SevenNet-0 (machine-learned potential) predicts that NiCu (P-6m2) has an E$_{f}$ of 0.02 eV per atom.

PBE gives a carbon-for-nitrogen substitution (site 2 of 3) in ScAl$_{5}$N$_{6}$ (R32) (8.33% C) (remark: doubtful: the moment doesn't fit the electron count, so bands are partly filled on this k-mesh) a calculated largest spacing between adjacent energy levels near the Fermi level of 2.411 eV and a calculated gap between the highest occupied and lowest unoccupied levels of 0.000 eV.

r2SCAN gives MnFe$_{3}$Co$_{4}$B$_{4}$ (Amm2) (remark: doubtful: it includes the strain energy of another functional's geometry) an energy of mixing ΔE$_{mix}$ (reference states: FeCoB and MnCoB, both in space group Fmmm) of 9.599 meV/atom.

PBE gives tin antimonide (P4/mmm) (remark: doubtful) a mean Fermi velocity ⟨v$_{F}$⟩ of 11.35 10⁵ m/s.

r2SCAN+D4 predicts that a thin (0001)-oriented layer of gallium (about 12 Å thick, with Al for the outermost Ga) has a work function φ of 4.45 eV.

SCAN gives neutral sulfur on the platinum site in SnPtS$_{4}$ (Imma) (24-atom cell, from the pure elements) (remark: doubtful: it includes the strain energy of another functional's geometry) a formation enthalpy of 3.48 eV.

MACE-MPA-0 (machine-learned potential) predicts that Al2In2P3As (Amm2) has an energy of mixing ΔE$_{mix}$ (reference states: In$_{4}$P$_{3}$As and Al$_{4}$P$_{3}$As, both in space group Amm2) of 11.27 meV/atom.

PBE gives Pb2SeS (P4/mmm) an E$_{f}$ of -0.54 eV per atom.

PBEsol predicts that Zr$_{3}$CN (R$\bar{3}$) has a lowest Γ-point phonon frequency excluding acoustic modes (imaginary reported as negative) of 136.9 cm^-1.

PBEsol predicts that Sc$_{2}$AlGaO$_{6}$ (Cm) has an electron effective mass m* of 0.53 mₑ.

PBEsol predicts that F substituting for O in RbAuO (I4/mmm) (25% F) has a net magnetic moment of the simulation cell (spin only) of 1 Bohr magnetons and a largest single-site spin moment (m$_{max}$) of 0.143 Bohr magnetons.

PBEsol predicts that the (010) surface of brookite titania (4.6 Å film) has a surface energy σ of 0.79 J/m2. In the lab, TiO2 (brookite, Pbca) shows a mean surface energy of 1 J/m² (calorimetry).

rev-vdW-DF2 gives a neutral cadmium interstitial in cadmium diarsenide (I4$_{1}$22) (24-atom cell) a calculated gap between the highest occupied and lowest unoccupied levels of 0.000 eV.

LDA predicts that a silicon-for-antimony substitution in Ge$_{2}$InSbSe$_{5}$ (P3m1) (1 in 4) (remark: doubtful: it includes the strain energy of another functional's geometry) has a ΔE$_{sub}$ of 0.02 eV.

r2SCAN predicts that the (10$\bar{1}$0) surface of PbZnSSe (P6$_{3}$mc) (10.2 Å film) has a CBM depth below vacuum of 4.00 eV.

PBEsol predicts that W substituting for Na in NaNO2 (Imm2) (1 in 8) has an a of 3.417 Å, a length of lattice vector b of 5.361 Å, a unit-cell parameter c of 5.385 Å, an average nearest-neighbor distance at the 7-coordinate dopant site of 2.077 Å and a relative variation of the volume per atom of -7.000 %.

PET-OMAD-S (machine-learned potential) gives MgAl$_{4}$ (P$\bar{1}$) (remark: doubtful) a mean atomic volume of 17.3 Å3/atom.

WC predicts that the (101) surface of BaNi$_{2}$P$_{2}$ (I4/mmm) (3.8 Å film) (remark: doubtful: it includes the strain energy of another functional's geometry) has a surface energy σ of 1.02 J/m2.

HSE06 gives a neutral Te-on-Pb antisite in a sheet of PbSiCTe (36-atom cell) (remark: doubtful) an ionization energy of 3.29 eV.

PBE gives a tin-for-antimony substitution in InGaAsSb (P3m1) (1 in 9) an a of 4.360 Å, a unit-cell parameter c of 7.227 Å, an average nearest-neighbor distance at the 4-coordinate dopant site of 2.702 Å and a relative variation of the volume per atom of -0.022 %.

HSE06@PBE predicts that a sheet of Mo2SSe3 (P21/m) (2 layers) has a CBM depth below vacuum of 3.87 eV.

PBEsol predicts that the (100) surface of zirconium silicon telluride (P4/nmm) (14.9 Å film) has a work function φ of 4.22 eV.

PBEsol+D3(BJ) predicts that KNa$_{3}$In$_{4}$Te$_{8}$ (P422) has a directionally averaged hole effective mass (harmonic mean) of 0.518 mₑ.

r2SCAN gives the (001) surface of anatase hafnia (7.8 Å film) (remark: doubtful: it includes the strain energy of another functional's geometry) a surface energy σ of 1.45 J/m2.